Mg3WO6 [R-3] by r2SCAN+U → bulk elastic modulus 146 GPa